With r2SCAN meta-GGA, we obtain for the Mo-S complex formed by replacing two Cu atoms with one Mo and one S in copper (Fm3̄m, #225) (108-site supercell, 3.92 Å apart, on lattice sites 3.57 Å apart, sharing no host neighbours) (remark: this method missed its lab check on indium's pairs in Cu and Ag; the interaction reaches far, so further shells and periodic images may matter) a binding energy Eb (positive values indicate an attractive interaction) of -0.180 eV.
Calculations on the B-N interstitial pair in aluminum (Fm3̄m, #225) (108-site supercell, 4.38 Å apart, sharing no host neighbours, B beside 6 Al, N beside 4 Al) with r2SCAN meta-GGA (remark: not checked against measurements) yield a binding energy Eb (positive values indicate an attractive interaction) of -0.036 eV.